HfOsP (Pnma) by LDA → volume 15 Å^3/atom
BiPt4Te3 (Imm2) by r2SCAN → D_calc 12.82 g/cm3, ΔE vs. competing phases 137 meV per atom, atomization energy per atom 4.20 eV atom⁻¹, N(E_F) 0.42 per eV per atom